DFT (LDA) gives Ca2CuO3 (space group #71) a bulk modulus of 138 GPa.
PBE, Reuss's bound, as under hydrostatic pressure predicts that BaZnF4 (space group #36) has a bulk modulus of 53 GPa.
HSEsol, Reuss's bound, as under hydrostatic pressure gives alunite (KAl3(SO4)2(OH)6) a bulk modulus of 56 GPa.
vdW-DF2 gives cubic BP a bulk modulus of 147 GPa. Measurements on BP (F-43m) find a bulk modulus of 174 GPa (diamond-like).